Calculated properties

crystal, space group, method, remark, magnetization M [μB/atom]
monoclinic W2O5, C2/c, r2SCAN+U, -, 0.0
Te2Se, C2/m, r2SCAN+rVV10, -, 0.0
hexagonal TaS2, P63mc, optB86b-vdW, -, 0.0
cotunnite-type CaF2, -, DFT (r2SCAN), -, 0.0
trigonal ordered ZnHf0.5Ti0.5N2, P3m1, DFT (r2SCAN), -, 0.0
monoclinic GeSiS3, P21/c, r2SCAN+rVV10, -, 0.0
monoclinic DySb3Se4S2, P21/m, r2SCAN+rVV10, 4f moments left out, 0.0
monoclinic CuGaF4, P21/c, r2SCAN+D4, -, 0.0
orthorhombic Pd4CuH2, Immm, DFT (r2SCAN), -, 0.0
tetragonal BaLa2MnS5, I4/mcm, DFT (r2SCAN), -, 0.0
hexagonal ZrRhSn, P-62c, DFT (r2SCAN), -, 0.0
triclinic CsSn3SiB7N7F11, P1, hybrid DFT (HSE06), -, 0.0
Hf3Be4C5, R-3m, DFT (r2SCAN), -, 0.0
LiAlSnS4, I-4, r2SCAN+rVV10, -, 0.0
cubic Zr2Rh6B, Fm-3m, DFT (r2SCAN), -, 0.0
trigonal In3O, P-3m1, DFT (r2SCAN), -, 0.0